Computed values

| compound | space group | case | method | remark | result |
|---|---|---|---|---|---|
| CuTaO3 | R-3c | (11-20) surface, 5.2 Å film | RPBE | - | electron affinity 3.30 eV |
| ZrGa2-type TiAl2(100) surface | - | film 11.8 angstroms in thickness | PW91 | - | work function 4.23 eV |
| ZrTiSn2S4Se4 | - | atomically thin sheet | DFT-HSE06 | doubtful | electron affinity 6.02 eV |
| trigonal WTaSe2Te2 | P3m1 | Bi_Se (next to 3 W), substituted fraction x = 1/8 | DFT (LDA) | doubtful | density of states within about 0.4 eV of the Fermi level 0.532 states/eV per atom |
| hexagonal TaSe2 | P63/mmc | - | DFT-r2SCAN | - | density of states within about 0.2 eV of the Fermi level 0.774 states/eV per atom |
| trigonal Mg3Cd3S5Se | P3m1 | - | WC | - | calculated widest gap near the Fermi level 0.572 eV; calculated gap between filled and empty levels 0.572 eV |
| monoclinic YInSi2O7 | C2 | - | revPBE | doubtful: it includes the strain energy of another functional's geometry | energy of mixing from In2Si2O7 and Y2Si2O7 in the C2/m structure 4.954 meV/atom |
| Sn2SSe | Amm2 | sheet, 1 layer | rev-vdW-DF2 | doubtful | ionization energy 4.44 eV |
| Mg3Bi | Pm-3m | - | PBE+D3(BJ) | doubtful: it includes the strain energy of another functional's geometry | formation energy -0.10 eV per atom |
| orthorhombic CrO3 | Ama2 | vanadium dopant on a chromium site, with 25% vanadium | PBE+D3(BJ) | - | lattice constant a 5.828 Å; lattice constant b 8.330 Å; lattice constant c 4.735 Å; mean distance from the doped site to its 4 nearest neighbours 1.727 Å; change in volume per atom -1.491 % |
| cubic Li | Im-3m | Ag_Li, substituted fraction x = 1/54 | DFT-PBEsol | - | substitution energy -0.42 eV |
| orthorhombic ZrPtSi(010) surface | Pnma | film 5.9 angstroms in thickness | MACE-MPA-0 (machine-learned potential) | - | surface energy 2.09 J/m² |